monoclinic NiSi4TiZr2 (space group Pm)
functional: PET-OMat-S (machine-learned potential)
GH: 55.26 GPa
aggregate Young's modulus Y (VRH): 146.3 GPa

rhombohedral GaLi2Mn3O8 (space group R-3m), +0.75% shear strain between [11-20] and [0001]
functional: PET-OMat-S (machine-learned potential)
strain energy: 0.113 meV per atom
shear stress τ: 0.442 GPa

tetragonal MgO2Pb (space group P4/nmm)
functional: GGA-PBEsol
CBM effective mass: 0.38 mₑ

trigonal Ag3In (space group P-3m1), -1.2% biaxial strain in the (0001) plane
functional: GGA-PBEsol
electronic density of states near the Fermi level (within about 0.2 eV): 0.251 states/eV per atom
strain energy: 2.971 meV per atom
⟨σ∥⟩ (tension positive): -2.116 GPa

ScTaO4 (space group P-4m2)
functional: MS2
remark: doubtful
CBM effective mass: 0.70 mₑ

IrAg (space group P-6m2), on the lattice of CoAg
functional: SCAN
magnetic moment: 0.00 μB per atom

ScBi2AlO6 (space group R3), +2% biaxial strain in the (0001) plane
functional: SCAN
remark: doubtful
hole effective mass (harmonic mean over directions): 2.619 mₑ

tetragonal O4PbRu (space group P-421m), -1% biaxial strain in the (100) plane
functional: GGA-PBEsol
strain energy: 1.169 meV per atom
⟨σ∥⟩ (tension positive): -1.281 GPa

In2AlPAs2 (space group Cm)
functional: TPSS
mean atomic volume: 26.0 A^3/atom

rocksalt silver bromide (space group Fm-3m)
functional: optB88-vdW
second-order elastic constant C44: 3.37 GPa
Poisson's ratio from the Hill-averaged bulk and shear moduli: 0.414
vL (polycrystal): 2.870 km s⁻¹
aggregate shear-wave velocity VS: 1.098 km s⁻¹
elastic Debye temperature θD: 127.2 K
expt.: C44 = 7.2 GPa (bromyrite, single crystal, 299 K), Poisson's ratio = 0.401 (isotropic-solid value), longitudinal speed of sound = 2.9 km/s, Debye temperature = 140 K (calorimetric, Debye fit near T = 0.3 theta)

rhombohedral MnRu4 (space group R-3m)
functional: revTPSS
formation enthalpy: 0.14 eV per atom

orthorhombic AgH2NaO2 (space group Pma2), +1.2% biaxial strain in the (010) plane
functional: GGA-PBEsol
strain energy: 0.396 meV per atom
⟨σ∥⟩ (tension positive): 0.785 GPa

orthorhombic ordered Sn0.25Ge0.5Si0.25O2 (space group Pmmm), +2% uniaxial strain along [010]
functional: GGA-PBE
CBM effective mass: 0.22 mₑ

tetragonal ordered Ba0.5Ca0.5TiO3 (space group I4mm)
functional: rigid-ion Morse (force field)
remark: doubtful: it relaxed to a cell whose proportions differ from the given one's by over 8%
mean atomic volume: 12.2 A^3/atom

monoclinic O10Ta3V (space group Pm), -0.8% biaxial strain in the (001) plane
functional: GGA-PBEsol
mean atomic volume: 13.2 A^3/atom

trigonal Bi4GeTe7 (space group P-3m1), -1.5% uniaxial strain along [1-100]
functional: GFN1-xTB (tight binding)
lowest optical-branch frequency at the BZ center (negative for an imaginary mode): -151.2 cm^-1

cubic CuSb2Sn (space group Fm-3m)
functional: GGA-PBE
remark: doubtful
electronic density of states near the Fermi level (within about 0.2 eV): 0.461 states/eV per atom

PbHgS2 (space group P3m1)
functional: GGA-PBE
mean atomic volume: 31.4 A^3/atom

tetragonal GaPbPt6 (space group P4/mmm)
functional: LAK
electronic density of states near the Fermi level (within about 0.2 eV): 0.481 states/eV per atom

tetragonal ordered Ba0.5Ca0.5ZrO3 (space group P4/mmm)
functional: RPBE
remark: doubtful: it includes the strain energy of another functional's geometry
formation enthalpy: -3.03 eV per atom

rhombohedral ordered InGa0.5Al0.5O3 (space group R3)
functional: SevenNet-l3i5 (machine-learned potential)
second-order elastic constant C44: 70.20 GPa
Poisson's ratio from the Hill-averaged bulk and shear moduli: 0.313
vL (polycrystal): 6.731 km s⁻¹
aggregate shear-wave velocity VS: 3.514 km s⁻¹
elastic Debye temperature θD: 522.9 K

SbTe (space group P63/mmc), started as wurtzite
functional: GGA-PBE
remark: doubtful: it includes the strain energy of another functional's geometry
relative energy E_rel (reference: P-3m1 structure): 309.7 meV per atom

EuGa2S2Se2 (space group Pm), +3% biaxial strain in the (001) plane
functional: GGA-PBE
magnetic moment: 1.00 μB per atom

MnFe3 (space group Pm-3m), +0.5% biaxial strain in the (001) plane
functional: MACE-MPA-0 (machine-learned potential)
strain energy: 0.325 meV per atom
⟨σ∥⟩ (tension positive): 0.936 GPa

rutile TiO2 (space group P42/mnm), -1.2% biaxial strain in the (001) plane
functional: GGA-PBEsol
a-axis length: 4.539 Å
c-axis length: 2.967 Å
ρ: 4.339 g/cc
mean nearest-neighbour distance: 1.945 Å
d_min(Ti–first shell): 1.945 Å
d_max from Ti to its first coordination shell: 1.952 Å
expt.: unstrained TiO2 (rutile, P42/mnm): a = 4.593, c = 2.961 Å, density = 4.28 g/cm³

tetragonal F7KNa2Ni2 (space group I4/mmm)
functional: PBE+U
maximum site-projected spin moment: 1.820 μB

tetragonal In2NaZn2 (space group I4/mmm)
functional: DFT-LDA
mean atomic volume: 20.8 A^3/atom

monoclinic AlGaInN3 (space group C2/m)
functional: PET-OMat-S+D3(BJ) (machine-learned potential)
lowest optical-branch frequency at the BZ center (negative for an imaginary mode): 108.7 cm^-1

rhombohedral CoMo4Ni (space group R-3m)
functional: DFT-LDA
electronic density of states near the Fermi level (within about 0.2 eV): 1.283 states/eV per atom

NaBr (space group Fm-3m), on the lattice of AgBr
functional: revPBE+D3(BJ)
hole effective mass (harmonic mean over directions): 0.918 mₑ

rhombohedral ordered Mg0.5Zn0.5HfO3 (space group R3), +0.5% biaxial strain in the (11-20) plane
functional: r²SCAN
strain component in the direction normal to (11-20): -0.399 %

orthorhombic TaTi (space group Cmmm), on the lattice of TiMo
functional: PBE+SOC
calculated E_gap: 0.00 eV